Calculated properties

r²SCAN gives a neutral Mn interstitial in MnWO4 [Cmcm] (36-atom cell) (remark: not the ground state) a total spin moment m_s of the cell of 33 μ_B and a maximum spin magnetic moment on a single atom of 4.303 μ_B.
r²SCAN predicts that monoclinic Hg2SeTe2Zn [C2, #5] has an atomic volume of 29.4 Å³/atom.
TM gives hexagonal C2InSiZr4 [P-6m2, #187] a density of states within about 0.2 eV of the Fermi energy of 0.373 states/eV per atom.
r²SCAN predicts that cubic Ga12Mn [Im-3, #204] (remark: doubtful) has an enthalpy of formation of 0.04 eV atom⁻¹.